Simulation summary

Formula  Space group  System  Theory  Remark  Result
cubic AuAl2  #225  potassium diffusion by exchange with a vacancy, Al-site substitutional–vacancy pair, vacancy also on the Al site  r2SCAN meta-GGA  -  potassium Bader net charge in the minimum-energy state 0.70 e; local magnetic moment on K in the most stable configuration 0 Bohr magnetons; defect-induced volume change upon relaxation, lowest-energy state 14.1 Å^3; closest K-Au contact in the lowest-energy structure 2.72 Å; closest K-Al contact in the lowest-energy structure 3.43 Å
wurtzite GaN  P63mc  Ca on Ga's site next to Mg on Ga's site, in its lowest form at each charge  HSE06 hybrid DFT  the pair may not be bound; not checked against measurements  ε(-/2-) − Ev 1.31 eV; pressure coefficient of the (-1/-2) transition level relative to the valence band maximum 5 meV/GPa; pressure coefficient of EC − ε(-1/-2) 34 meV/GPa
the reaction 5 MoCl4(g) + 29/3 SiH3N(CH3)2(g) → Mo5Si3(s) + 20/3 SiHCl3(g) + 29/3 CH3NCH2(g) + 16 H2(g)  -  -  ωB97M-V with measured sublimation enthalpies and rev-vdW-DF2's formation energy of the solid  this method missed its lab check  enthalpy change of the reaction at 298 K -8.96 eV
cubic GaP  -  V_Ga-Si_Ga pair, charge 0, Cs symmetry, local vibrational mode: the 2nd highest of 4  RPBE at r2SCAN's lattice  the ground state's spin is unsure  harmonic vibrational frequency (64-site supercell, single k-point) 438 1/cm
amorphous InGaZnO4 generated with a cooling rate of 3 K/ps  -  hydroxyl's O at an O vacancy holding two H (charge +2)  HSE06 on r2SCAN geometries  such values missed their lab check; a learned potential made the glass; some sites include a lasting rearrangement of the glass  unsigned ¹⁷O QCC (C_Q), avg. of 8 sites 5.13 MHz; smallest absolute ¹⁷O quadrupole coupling constant C_Q among 8 sites 2.78 MHz; ¹⁷O C_Q magnitude (max of 8 sites) 6.91 MHz; 1σ variation over 8 sites in the unsigned ¹⁷O NMR quadrupolar coupling C_Q 1.22 MHz
polar orthorhombic HfO2 (space group Pca2_1) with 6.25% of the cations replaced by La and 6.25% by Nb  -  in-plane cell vectors of the polar phase's (001) plane scaled by 0% biaxial strain, own orientation of lowest energy, one special quasi-random Hf28La2Nb2O64 cell  r2SCAN meta-GGA  not checked against measurements  total energy relative to the ferroelectric orthorhombic (Pca2_1) film 0.0 meV per formula unit
hexagonal WC  #187  V_C–Br complex, Br coordinated by 6 W and 8 C  r2SCAN meta-GGA  rough, from a coarse k-mesh  relaxation volume 11.9 Å^3
Si dangling bond (backed by one Ge, one O and one Si) with added O near the interface of HfO2/SiO2 on Si0.5Ge0.5(001) strained to Si  -  depth 0.6 Å in Si0.5Ge0.5 from interface 1, upper Si0.5Ge0.5(001)/SiO2 interface  r2SCAN meta-GGA  one site in one model; the site was built around H, so may be tight; a lower structure may be missing; the passivant also bonds to other atoms; not checked against measurements  passivation energy referenced to molecular O2 (negative = exothermic, EF at mid-gap of Si0.5Ge0.5) -5.11 eV; passivation reaction energy (negative if exothermic) from H2O, releasing H2 (Fermi level at mid-gap of Si0.5Ge0.5) -2.63 eV
bare (111)-oriented Rh  -  band of the antisymmetric Mo-O stretch of O bonded to Mo and Rh (one mode per cell) at the reacting site after the step MoO2Cl2 → MoO2Cl* + Cl*, cell area 1.0 nm²  DFT (PBEsol)  such values missed their lab check in r2SCAN+rVV10; the product may have lower forms  harmonic vibrational wavenumber ν̃ 781 1/cm
interstitial H in amorphous In-Sn-Zn oxide (In:Sn:Zn = 4:1:1)  -  150-atom sample no. 4  HSE06 (relaxed in HSE06) + transition-state theory with r2SCAN prefactors  a learned potential made the glass; the activation energy is too high, to judge by measurements on In-Ga-Zn oxides  log10(D [cm²/s]) (q = +1, T = 100 °C) -17.2; log10(D [cm²/s]) (q = +1, T = 200 °C) -13.8; log10(D [cm²/s]) (q = +1, T = 300 °C) -11.6; log10(D [cm²/s]) (q = +1, T = 400 °C) -10.1
F diffusion along the Σ11 (113)[1-10] symmetric tilt grain boundary in fcc Ir  -  -  DFT (PBEsol)  the same calculation in r2SCAN missed its lab check  ΔE_seg (reference: most stable solute site in bulk Ir, negative = segregation favored) -1.09 eV
amorphous multicomponent oxide with In, Ga and Zn cations in a mole ratio of 1:1:2  -  Zn atom (bonded to 4 O; 2.91 Å from the defect) at interstitial H (charge -1; as a hydroxyl; nearest metals Ga at 2.3 Å, Ga at 2.4 Å, In at 2.8 Å, In at 2.8 Å and Zn at 2.9 Å)  r2SCAN meta-GGA  such values missed their lab check; a learned potential made the glass; it may ionize in a larger cell; metals trap two of the electrons, and in HSE06 such forms are almost never as stable as charge +1; includes a lasting rearrangement of the glass  ⁶⁷Zn quadrupole coupling constant (C_Q) -22.6 MHz; electric field gradient asymmetry parameter 0.50
Ir(hfac)(CO)2 + H2O → IrH(hfac)(OH)(CO)2 (gas phase, oxidative addition)  -  hfac: hexafluoroacetylacetonate  transition-state theory with Eckart tunneling on ωB97M-V//ωB97X-D3(BJ)  this method missed its lab check on rates; may be far slower at low pressure  log10 of the high-pressure-limit rate constant (cm³ molecule⁻¹ s⁻¹) at 100 °C -35.0; log10 of the high-pressure-limit rate constant (cm³ molecule⁻¹ s⁻¹) at 200 °C -30.5; log10 of the high-pressure-limit rate constant (cm³ molecule⁻¹ s⁻¹) at 300 °C -27.5; log10 of the high-pressure-limit rate constant (cm³ molecule⁻¹ s⁻¹) at 400 °C -25.4
HfB2  P6/mmm  interstitial Mg  RPBE on r2SCAN geometries  not checked against measurements; may not be converged with the cell's size; it pushes an atom of B off its site  Mg defect formation energy (reference: elemental bulk Mg) 10.89 eV
wurtzite ZnO  -  Pb_Zn, total magnetization (μB): 0 for q = +2, 1 for q = +1  HSE06 hybrid DFT  -  ε(2+/+) − Ev 1.09 eV; Ec − ε(2+/+) 1.45 eV
a perfect crystal of fcc Cu  -  pulled normal to (551) at 0 K with the lateral lattice held and no shear, in its smallest cell, which allows no slip, tension positive  r2SCAN meta-GGA  -  normal component of stress at 18% extension 20.6 GPa; normal component of stress at 21% extension 21.4 GPa; normal component of stress at 24% extension 21.9 GPa; normal component of stress at 27% extension 22.0 GPa; normal component of stress at 27.75% extension 22.0 GPa; normal component of stress at 28.5% extension 22.0 GPa
(001)-oriented polar orthorhombic Hf0.5Zr0.5O2 (space group Pca2_1) between short-circuited nitrogen-terminated TiN(111) electrodes  -  8 cation planes thick, ordered alloy, rock-salt TiN strained to fit the film, abrupt single-domain model, polarization counted from cubic fluorite, with 1 O added for each outermost cation at its top interface  RPBE on r2SCAN+rVV10 geometries  not checked against measurements; an electrode reconstructed; sensitive to spin  ΔΦBn (mean of top and bottom interfaces, up minus down polarization) -1.75 eV
a CuInP2S6-type monolayer of CuBiP2Se6 in its polar form  -  the polar form is taken with its dipole pointing up, in an applied vertical field D/ε0, positive upward, atoms held fixed  DFT-LDA  not checked against measurements  α⊥/(ε_0A) (electronic polarizability normalized by area A, slope of potential step vs. field) 5.64 Å
gaseous SiF3(dmp)  -  name: (3-dimethylaminopropyl)trifluorosilane  G0W0@ωB97X-D3(BJ)//ωB97X-D3(BJ)  not checked against measurements  BE of occupied level 29 (levels counted from the highest, degeneracies grouped) 36.7 eV
amorphous In-Ga-Zn oxide (In:Ga:Zn = 10:1:1)  -  O atom (bonded to 3 In and 1 Zn; 3.37 Å from the defect) at an O vacancy holding one H (charge +1; as H on metal; the missing O was bonded to 4 In; nearest metals In at 2.0 Å, In at 2.5 Å, In at 2.6 Å, In at 3.4 Å and In at 4.2 Å)  r2SCAN meta-GGA  not checked against measurements; a learned potential made the glass; without the cell's charged background, about 0.2 eV higher per unit of positive charge; with the core hole its sign may differ  initial-state O 1s core-level binding energy shift relative to the O average in the defect-free film 0.68 eV; initial-state O 1s core-level binding energy shift relative to the same atom in the defect-free structure 0.12 eV
Si3H8* → SiH3SiH2SiH2* + H* on Ru/Si-terminated CsCl-type RuSi(110) with 12.3 O/nm² preadsorbed  -  surface cell area 0.97 nm²  r2SCAN+rVV10//rev-vdW-DF2  the same calculation in rev-vdW-DF2 missed its lab check on clean surfaces' barriers; the surface itself rearranges; an adsorbed state may be short-lived; the layer rearranges into a lower form than its reference; the layer has a lower arrangement that the search missed; counts from the reactant's rearranged layer; the search may have missed a lower arrangement of the layer; may include a further rebuilding of the surface  reverse activation barrier from the separately adsorbed products 0.76 eV
the aqueous cleavage of the Si-C bond of Si(OH)3-CH3 (a cluster model of a low-k organosilicate) by water  -  2 further explicit waters, in pure water, direct path with no adduct  PBE0-D3(BJ)/SMD//B3LYP-D4  this method missed its lab check; the change with temperature is unreliable  log₁₀(k_TST/s⁻¹) per bond (pure H₂O, 80 °C) -19.4; log₁₀(k_TST/s⁻¹) per bond (pure H₂O, 160 °C) -15.3
tetragonal WSi2  #139  Y_Si  r2SCAN meta-GGA  -  Y Bader charge 1.39 e; Y site moment, m(Y) 0 Bohr magnetons; relaxation volume 16.4 Å^3; nearest Y–W separation 2.71 Å; nearest Y–Si separation 2.72 Å
SWSe/SeWS bilayer of Janus WSSe in the AbA BcB configuration  -  anion sites in capitals, lowest plane first, at a biaxial strain of +4%  rev-vdW-DF2 with spin-orbit coupling  not checked against measurements  zone-center VBM energy with the top-side vacuum level set to zero -5.650 eV; projected weight of the highest-energy valence band state on layer 1 from the bottom 42 %; projected weight of the highest-energy valence band state on layer 2 from the bottom 58 %; E_CBM(K) − E_vac (top side) -4.948 eV; proportion of the conduction-band-edge state localised in layer 1 from the bottom 100 %; proportion of the conduction-band-edge state localised in layer 2 from the bottom 0.00 %
Ni at the (11-23)[1-100] symmetric tilt grain boundary in hcp Ru  -  one solute atom per 0.83 nm²  r2SCAN meta-GGA  only its sign was checked against measurements; the host has moments that may be an artifact  Rice-Wang ΔW_sep per solute, most favorable free-surface site on either side of the fracture (< 0 embrittling) -0.50 eV; change in work of separation per unit area (solute at its most stable site on either fracture surface) -0.10 J/m²
Mo(110) (clean surface)  -  ordered monolayer of the carboxylic acid C12H25NO2 (R-COOH → RCOO* + ½ H2, R = 11-aminoundecyl), packing density 3.58 molecules/nm², 1 per supercell  BEEF-vdW on rev-vdW-DF2 geometries  not checked against measurements; a carboxylate has bent over, and binds through its carbon too  grafting energy per molecule from the vapour onto the ungrafted surface (favourable when negative) -2.57 eV
SiH2Cl2* scission to SiHCl2* + H* on Si-terminated RhSi (011) (MnP structure type, axis convention b < a < c) precovered by 8.8 Cl nm⁻²  -  surface cell area 1.58 nm²  harmonic transition-state theory on rev-vdW-DF2  this method missed its lab check on clean surfaces' barriers; the layer rearranges into a higher form than its reference, and a lower one may exist; an adsorbed state may be short-lived  base-10 logarithm of the per-site reverse rate constant in s⁻¹ at 300 °C and unit coverages 2.2
4H-SiC  #186  complex of silicon-site vanadium and a silicon-on-carbon antisite, 4H polytype, charge +1, on the C site with 4 Si at 1.89 Å and the Si site with 4 C at 1.88 to 1.89 Å, atom: Si with 3 Si at 2.20 Å and 1 V at 2.29 Å, part of the defect  r2SCAN ΔSCF  such values missed their lab check; the frozen core may make Si's shifts 10 to 20% too large  Si 2p core-level binding energy shift relative to the average over Si sites in the perfect crystal -2.47 eV; initial-state contribution to the Si 2p core-level shift relative to the average over Si sites in the perfect crystal -1.94 eV; final-state relaxation contribution to the Si 2p BE shift from the perfect-lattice Si site average -0.53 eV
zinc-blende CdTe  -  V_Cd-F_Te pair, net charge +1 e  r2SCAN meta-GGA  -  mean Bader charge on 2 Cd atoms at 3.0 Å from the defect centre 0.82 e; Bader charge of one Te atom 3.7 Å from the defect center -0.54 e; mean Bader charge on 2 Te atoms at 3.8 Å from the defect centre -0.29 e; Bader charge of one Cd atom 4.0 Å from the defect center 0.59 e; mean Bader charge on 4 Te atoms at 4.5 Å from the defect centre -0.59 e; mean Bader charge on 2 Te atoms at 5.2 Å from the defect centre -0.59 e
hydroxylated α-cristobalite SiO2(101) (single silanols, 4.9 OH/nm²)  -  O atom (in C6H18N3O3Zr; bonded to 2 O; accepting an H bond from O) of the adsorbed product of the step O-Zr(NMe2)3* + O3 → O-Zr(NMe2)2(NMeCH2-OOOH)* (earlier: Zr(NMe2)4 binds at O-H and loses NMe2 as HNMe2), surface coverage 0.61 nm⁻²  PBEsol ΔSCF on r2SCAN+rVV10 geometries  not checked against measurements; the product may have lower forms; less sure, as electrons probably drifted into a level that the hole pulls down  ΔBE(O 1s) relative to the O atom bonded to 2 O atoms in O3(g) -6.54 eV
amorphous multicomponent oxide with In, Ga and Zn cations in a mole ratio of 2:1:1  -  O atom (neighbours Zn at 1.95 Å (which has 4 O), In at 2.16 Å (6 O), In at 2.18 Å (6 O), In at 2.24 Å (5 O)), melt-quench model no. 6, without defects, 1 eV smearing, energy calibration from the experimental ZnO peak position  LAK with a full core hole on r2SCAN geometries  such values missed their lab check; a learned potential made the glass  O K-edge onset energy (σ = 0.25 Mb) 531.81 eV; O K-edge absorption centroid position in the 528–548 eV window 538.39 eV; O K-edge NEXAFS peak position (1st of 4) 533.2 eV; energy of the 2nd of 4 maxima in the oxygen K-edge X-ray absorption spectrum 536.6 eV; photon energy at the 3rd of 4 O K-edge absorption maxima 540.4 eV; O K-edge XANES peak energy (peak 4 of 4) 546.5 eV
HfO2 (amorphous) contacted on both sides by Ti3AlC(001)  -  C on O's site (0.4 Å outside the electrode's outer plane; nearest its centre are C at 0.0 Å, Ti at 2.1 Å and Al at 2.1 Å) in a stack  PBEsol on r2SCAN geometries  atoms' shifts narrowly missed their lab check; one small model of the interface; includes a wider rearrangement of the stack; atoms move off their sites; the stack's own moments are left out  defect-induced Ti 2p BE shift without final-state effects (one atom 2.1 Å from the defect center, lower signed value of the 2 site types there) -0.05 eV; initial-state ΔBE(Ti 2p) due to the defect (single atom, higher ΔBE of 2 site types 2.1 Å from defect center) 0.04 eV; defect-induced initial-state Al 2p core-level shift for one atom 2.1 Å from the defect center -0.42 eV; defect-induced initial-state Al 2p core-level shift for one atom 2.2 Å from the defect center -0.01 eV; defect-induced initial-state Ti 2p core-level shift for one atom 2.2 Å from the defect center -0.02 eV; defect-induced initial-state Hf 4f core-level shift for one atom 2.3 Å from the defect center -0.02 eV